Computed values

formula	symmetry	functional	bulk modulus [GPa]
YMgAl	P-62m	r2SCAN	60
Cs2KMn(CN)6	P21/c	r2SCAN	16
monoclinic CoBi3	P21/c	r2SCAN+rVV10	31
tetragonal Ba5SbP2	I4/mcm	r2SCAN+rVV10	30